Q: What does PBE0-D3(BJ) give for gaseous AlMe2(hfac) (hfac: hexafluoroacetylacetonato)?
A: The total dipole moment is 1.20 D, the HOMO level is -7.49 eV, the calculated HOMO-LUMO separation is 4.07 eV, the vibrational zero-point energy is 366.5 kJ/mol, the standard molar entropy at 298 K is 557 J/(mol K) and the harmonic frequency of the strongest IR band is 1247 1/cm.